According to MACE-MPA-0 (machine-learned potential), Sc₂BN₃ [No. 164] (remark: without LO-TO splitting) has a highest zone-center phonon of 680 cm-1. At the DFT-LDA level, a nanosheet of GeP (+1.5% biaxial strain in its plane) (remark: without LO-TO splitting) shows a highest zone-center phonon of 370 cm-1. At the GGA-PBE level, GeSiO₄ [No. 65] (+2.4% uniaxial strain along [100], other dimensions held) (remark: without LO-TO splitting) shows a highest zone-center phonon of 827 cm-1. At the GGA-PBE level, RuSi [No. 198] (on the lattice of CoSi) (remark: without LO-TO splitting) shows a highest zone-center phonon of 559 cm-1.